{"compound": "elemental silicon", "system": "B–Cr defect pair (B_Si–Crᵢ), μ_tot(q = +1) = 4 μB, μ_tot(q = 0) = 5 μB", "method": "HSE06", "remark": "such values missed their lab check", "emission FWHM at 0 K for electron capture in charge state +1 [eV]": 0.06}
{"compound": "β-trisilicon tetranitride", "system": "P–O defect pair (P_Si–Oᵢ), overall spin moment 0 μB when the defect charge is +1, 1 μB when it is 0, metastable arrangement when it is 0", "method": "HSE06", "remark": "the pair isn't bound at some charges; such values missed their lab check", "emission bandwidth at 0 K for hole capture by a center of charge 0 [eV]": 0.81}